Calculated properties

orthorhombic Al₄Au₂OsRuCo(010) surface in Cmcm, #63, non-spin-polarized by r²SCAN => workfunction 5.2 eV
Mg2NiPt in Fm-3m, (331) surface by r²SCAN => workfunction 4.0 eV
monoclinic Ga₄Hf₁₂Y₆N₉(001) surface in C2/m, #12 by r²SCAN => workfunction 3.1 eV
ScTi5N3 in Pmn21, (310) surface by r²SCAN => workfunction 2.9 eV
orthorhombic AgTa₅(010) surface in Cmmm, #65 by r²SCAN => workfunction 4.1 eV
hexagonal Sc₂CSe(0001) surface in P6₃/mmc, #194 by r²SCAN => workfunction 5.5 eV
hexagonal Pt₂MgSi(101̄2) surface in P6₃/mmc, #194 by r²SCAN => workfunction 4.1 eV
hexagonal Pt₂Re(101̄2) surface in P6₃/mmc, #194 by r²SCAN => workfunction 4.8 eV
Ta2Ga2C in P63/mmc, (10-12) surface by r2SCAN+rVV10 => workfunction 4.1 eV
rhombohedral Ru₇TaTi₆(011̄2) surface in R3̄, #148 by r²SCAN => workfunction 3.9 eV
tetragonal PrSi₂ (praseodymium disilicide) in I4₁/amd, #141, (103) surface plane by r²SCAN => workfunction 4.2 eV
tetragonal Ga₇Pt₂Ru₄(001) surface in I4/mmm, #139 by r²SCAN => workfunction 3.4 eV
hexagonal Fe₅Si₃(101̄2) surface in P6₃/mcm, #193 by r²SCAN => workfunction 4.7 eV
rutile niobium dioxide(101) surface in P4₂/mnm, #136 by r²SCAN => workfunction 3.9 eV
tetragonal GaFeNb₄(101) surface in P4/mcc, #124 by r²SCAN => workfunction 4.1 eV
orthorhombic NiTaB₂(150) surface in Cmcm, #63 by r²SCAN => workfunction 4.6 eV
orthorhombic Bi₄Pb₃Pd₃(010) surface in Cmcm, #63 by r²SCAN => workfunction 3.7 eV
trigonal Hg₂Ti₃B₄(0001) surface in P3̄m1, #164 by r²SCAN => workfunction 4.7 eV
MnGa2 in P-1, (101) surface by r²SCAN => workfunction 4.3 eV
orthorhombic Sn₂IrNi(111) surface in Pnnm, #58, non-spin-polarized by r2SCAN+rVV10 => workfunction 4.4 eV
trigonal Ti₂ZrC₃(101̄2) surface in P3̄m1, #164 by r2SCAN+rVV10 => workfunction 4.4 eV
hexagonal Ta₃MnS₆(0001) surface in P6₃/mcm, #193 by r2SCAN+rVV10 => workfunction 3.9 eV
Zr18O4N17 in C2/m, (001) surface by PBEsol => workfunction 4.9 eV
rhombohedral ThBaS₂(0001) surface in R3̄m, #166 by r²SCAN => workfunction 2.5 eV
zirconium tin carbide MAX phase(101̄0) surface in P6₃/mmc, #194 by r²SCAN => workfunction 3.7 eV
orthorhombic Au₃Y(101) surface in Pmmn, #59 by r²SCAN => workfunction 4.7 eV
cubic AuPdNb₆(321) surface in Pm3̄, #200 by r²SCAN => workfunction 3.9 eV
TiPd2 in I4/mmm, (110) surface by r²SCAN => workfunction 4.4 eV
tetragonal RhPrSi(001) surface in P4/nmm, #129 by r²SCAN => workfunction 2.5 eV
InTe2 in P-3m1, (10-11) surface by rev-vdW-DF2 => workfunction 5.1 eV
hexagonal VN (vanadium nitride) in P6₃/mmc, #194, (101̄1) surface plane by r²SCAN => workfunction 4.3 eV; vs experiment: VN (Fm-3m): work function = 3.56 eV
monoclinic Pd₇Fe₂(312̄) surface in C2/m, #12 by r²SCAN => workfunction 4.9 eV